Computed values

- Cu_Al in CuAl₂(001) (θ phase, Al termination, depth 4.7 Å): r2SCAN+rVV10 on rescaled rev-vdW-DF2 geometries (remark: the same calculation in rev-vdW-DF2 missed its lab check on pure metals) formation energy of substitutional Cu on the Al site (referenced to the elemental solids) 0.34 eV
- substitutional F at a top-layer Al site of the Al/Rh-terminated RhAl(110) surface, F moves off-site on relaxation: r2SCAN+rVV10 on rescaled rev-vdW-DF2 geometries (remark: the same calculation in rev-vdW-DF2 missed its lab check on pure metals; metastable, as the impurity lies over 1 eV lower away from the site) F_Al defect formation energy with chemical potentials fixed by gas-phase HF minus ½ H₂ for F and the elemental solid for Al 2.89 eV, ΔE_seg (this site minus the equivalent site at 4.3 Å depth) -2.40 eV
- one gallium atom incorporated on the nickel sublattice of NiSi₂ at 3.8 Å below the silicon-terminated (111) face: RPBE on rescaled rev-vdW-DF2 geometries (remark: the same calculation in rev-vdW-DF2 missed its lab check on pure metals) Ga-for-Ni substitutional energy with μ(Ga) = E(GaH₃, gas) − (3/2)E(H₂, gas) and μ(Ni) = E(FM bulk Ni) per atom 2.03 eV
- Ag_Al in RuAl(100) (Al termination, depth 5.8 Å): RPBE on rescaled rev-vdW-DF2 geometries (remark: the same calculation in rev-vdW-DF2 missed its lab check on pure metals) formation energy of substitutional Ag on the Al site (referenced to the elemental solids) 3.45 eV
- one In atom replacing one Si atom 4.4 Å under the Si-terminated (112) face of WSi₂ in its tetragonal form: RPBE on rescaled rev-vdW-DF2 geometries (remark: the same calculation in rev-vdW-DF2 missed its lab check on pure metals) substitution energy of In for Si (In referenced to gas-phase InH₃ minus 3/2 H₂, Si to solid Si) 0.81 eV
- one copper atom incorporated on the zirconium sublattice of ZrSi₂ at 1.1 Å below the silicon-terminated (021) face, axes c < a < b: BEEF-vdW on rescaled rev-vdW-DF2 geometries (remark: the same calculation in rev-vdW-DF2 missed its lab check on pure metals) formation energy of substitutional Cu on the Zr site (referenced to the elemental solids) 3.01 eV, ΔE_seg (this site minus the equivalent site at 4.6 Å depth) -0.91 eV
- one palladium atom incorporated on the molybdenum sublattice of tetragonal MoSi₂ at 5.0 Å below the silicon-terminated (112) face: BEEF-vdW on rescaled rev-vdW-DF2 geometries (remark: the same calculation in rev-vdW-DF2 missed its lab check on pure metals) formation energy of substitutional Pd on the Mo site (referenced to the elemental solids) 1.83 eV
- F in place of one Pt atom 4.0 Å below the Si-terminated PtSi(011) surface, axes b < a < c, F relaxes off the site: r2SCAN+rVV10 on rescaled rev-vdW-DF2 geometries (remark: the same calculation in rev-vdW-DF2 missed its lab check on pure metals) F_Pt defect formation energy with chemical potentials fixed by gas-phase HF minus ½ H₂ for F and the elemental solid for Pt 2.27 eV
- Ni/Si-terminated NiSi(010) with one Ni atom 3.3 Å below the surface replaced by As, cell edges b₀ < a₀ < c₀: RPBE on rescaled rev-vdW-DF2 geometries (remark: the same calculation in rev-vdW-DF2 missed its lab check on pure metals) As-for-Ni substitutional energy with μ(As) = E(AsH₃, gas) − (3/2)E(H₂, gas) and μ(Ni) = E(FM bulk Ni) per atom 2.92 eV, ΔE_seg (this site minus the equivalent site at 5.0 Å depth) -0.13 eV
- one magnesium atom incorporated on the cobalt sublattice of CoAl at 4.1 Å below the Al/Co-terminated (110) face: BEEF-vdW on rescaled rev-vdW-DF2 geometries (remark: the same calculation in rev-vdW-DF2 missed its lab check on pure metals) Mg-on-Co substitutional formation energy E_form with chemical potentials from the elemental solids (Co ferromagnetic) 2.39 eV
- single Pt-for-Si substitution 3.1 Å beneath the terminating Ni layer of δ-Ni₂Si(100), cell edges b₀ < a₀ < c₀: r2SCAN+rVV10 on rescaled rev-vdW-DF2 geometries (remark: the same calculation in rev-vdW-DF2 missed its lab check on pure metals; the clean slab may be magnetic; a whole plane shifted sideways, so it may depend on the slab's size) formation energy of substitutional Pt on the Si site (referenced to the elemental solids) 2.25 eV
- Mg-doped Ti(0001) (one substitutional Mg in the topmost layer): r2SCAN+rVV10 on rescaled rev-vdW-DF2 geometries (remark: the same calculation in rev-vdW-DF2 missed its lab check on pure metals; magnetic, but relaxed without spin; run without spin, though it may be magnetic) formation energy of substitutional Mg on the Ti site (referenced to the elemental solids) -0.49 eV
- B substituting for one Al atom in the first atomic layer of Al-terminated γ-TiAl(110), indexed on the four-atom unit cell: BEEF-vdW on rescaled rev-vdW-DF2 geometries (remark: the same calculation in rev-vdW-DF2 missed its lab check on pure metals) substitution energy of B for Al (B referenced to gas-phase BH₃ minus 3/2 H₂, Al to solid Al) 0.14 eV, ΔE_seg (this site minus the equivalent site at 5.5 Å depth) -0.64 eV
- Pt substituting for one Ru atom at a depth of 2.2 Å in Ru/Si-terminated RuSi(110) (CsCl structure): rev-vdW-DF2 (remark: this method missed its lab check on pure metals) formation energy of substitutional Pt on the Ru site (referenced to the elemental solids) 0.29 eV, ΔE_seg (this site minus the equivalent site at 4.2 Å depth) -0.35 eV
- Ge in place of one Si atom 0.5 Å below the Si/Ti-terminated C54-TiSi2(131) surface, axes a < b < c: r2SCAN+rVV10 on rescaled rev-vdW-DF2 geometries (remark: the same calculation in rev-vdW-DF2 missed its lab check on pure metals; run without spin, though it may be magnetic) formation energy of substitutional Ge on the Si site (referenced to the elemental solids) 0.03 eV, ΔE_seg (this site minus the equivalent site at 4.6 Å depth) -0.23 eV
- Mo substituting for one Ir atom at a depth of 3.8 Å in Ir(100): BEEF-vdW on rescaled rev-vdW-DF2 geometries (remark: the same calculation in rev-vdW-DF2 missed its lab check on pure metals; the real surface reconstructs, unlike this one) formation energy of substitutional Mo on the Ir site (referenced to the elemental solids) -0.93 eV
- Zn in place of one Mo atom in the top plane of the stepped Mo(321) surface: RPBE on rescaled rev-vdW-DF2 geometries (remark: the same calculation in rev-vdW-DF2 missed its lab check on pure metals) formation energy of substitutional Zn on the Mo site (referenced to the elemental solids) -0.82 eV, ΔE_seg (this site minus the equivalent site at 4.0 Å depth) -1.39 eV
- Sn in place of one Rh atom 0.8 Å below the Si-terminated MnP-type RhSi(011) surface, axes b < a < c, Sn relaxes off the site: RPBE on rescaled rev-vdW-DF2 geometries (remark: the same calculation in rev-vdW-DF2 missed its lab check on pure metals) E_f(Sn_Rh) with μ_Sn from solid α-Sn and μ_Rh from solid Rh 1.52 eV
- C substituting for one Rh atom at a depth of 5.2 Å in Rh(110), C moves off-site on relaxation: rev-vdW-DF2 (remark: this method missed its lab check on pure metals) ΔEf(C_Rh) vs. CH₄(g) − 2 H₂(g) and solid Rh 3.36 eV
- Mg substituting for one Ta atom at a depth of 4.6 Å in Ta(110): rev-vdW-DF2 (remark: this method missed its lab check on pure metals) formation energy of substitutional Mg on the Ta site (referenced to the elemental solids) 1.07 eV
- Si_Al in Al₃Ta(110) (Al termination, depth 1.1 Å): RPBE on rescaled rev-vdW-DF2 geometries (remark: the same calculation in rev-vdW-DF2 missed its lab check on pure metals) formation energy of substitutional Si on the Al site (referenced to the elemental solids) 0.16 eV, ΔE_seg (this site minus the equivalent site at 4.0 Å depth) 0.01 eV
- C in place of one N atom in the top plane of the TiN(100) surface: BEEF-vdW on rescaled rev-vdW-DF2 geometries (remark: the same calculation in rev-vdW-DF2 missed its lab check on pure metals; run without spin, though it may be magnetic) substitution energy (C taken from gaseous CH4 minus 2 H2, N returned to gaseous NH3 minus 3/2 H2) 2.00 eV, ΔE_seg (this site minus the equivalent site at 4.3 Å depth) 0.25 eV
- Ru_Sc in ScSi(010) (Sc termination, depth 2.6 Å), axes c < a < b: RPBE on rescaled rev-vdW-DF2 geometries (remark: the same calculation in rev-vdW-DF2 missed its lab check on pure metals) formation energy of substitutional Ru on the Sc site (referenced to the elemental solids) 1.84 eV
- As_Si in CoSi₂(111) (Si termination, depth 6.1 Å): r2SCAN+rVV10 on rescaled rev-vdW-DF2 geometries (remark: the same calculation in rev-vdW-DF2 missed its lab check on pure metals; the thin clean slab is slightly more stable with its upper planes slid) substitution energy of As for Si (As referenced to gas-phase AsH₃ minus 3/2 H₂, Si to solid Si) 0.10 eV
- Hf in place of one Cu atom 3.7 Å below the Cu(110) surface: rev-vdW-DF2 (remark: this method missed its lab check on pure metals) formation energy of substitutional Hf on the Cu site (referenced to the elemental solids) 0.30 eV
- W_Al in Al₃Ti(110) (Al termination, depth 4.0 Å): RPBE on rescaled rev-vdW-DF2 geometries (remark: the same calculation in rev-vdW-DF2 missed its lab check on pure metals) formation energy of substitutional W on the Al site (referenced to the elemental solids) 1.08 eV
- Ga substituting for one Pd atom at a depth of 1.9 Å in Pd(100): rev-vdW-DF2 (remark: this method missed its lab check on pure metals) substitution energy of Ga for Pd (Ga referenced to gas-phase GaH₃ minus 3/2 H₂, Pd to solid Pd) -3.65 eV, ΔE_seg (this site minus the equivalent site at 3.9 Å depth) -0.06 eV
- C in place of one Si atom 0.7 Å below the Si/Ti-terminated TiSi(210) surface, axes b < c < a: rev-vdW-DF2 (remark: this method missed its lab check on pure metals) ΔEf(C_Si) vs. CH₄(g) − 2 H₂(g) and solid Si 3.02 eV, ΔE_seg (this site minus the equivalent site at 5.0 Å depth) 0.21 eV
- W_Ni in a-Ni₆₀Nb₄₀, mean value over the sites sampled: r2SCAN meta-GGA (remark: not checked against measurements; a learned potential made the glass; only 2 sites gave a value) E_sub with μ_W and μ_Ni set to the bulk elements 1.34 eV
- Mn-doped Ru(0001) (one substitutional Mn in the topmost layer): rev-vdW-DF2 (remark: this method missed its lab check on pure metals) E_f(Mn_Ru) referenced to a free Mn atom and solid Ru -4.08 eV, ΔE_seg (this site minus the equivalent site at 4.2 Å depth) -0.22 eV
- silicon substituted for one tantalum atom 3.3 Å beneath the silicon-terminated (101̄2) surface of TaSi₂: r2SCAN+rVV10 on rescaled rev-vdW-DF2 geometries (remark: the same calculation in rev-vdW-DF2 missed its lab check on pure metals; metastable, as a structure with a displaced host atom lies lower) formation energy of substitutional Si on the Ta site (referenced to the elemental solids) 3.86 eV, ΔE_seg (this site minus the equivalent site at 4.2 Å depth) -0.52 eV
- Mg_Ru in a-Ru₅₀Ta₅₀, mean value over the sites sampled: r2SCAN meta-GGA (remark: not checked against measurements; a learned potential made the glass; only 2 sites gave a value) E_sub with μ_Mg and μ_Ru set to the bulk elements 1.01 eV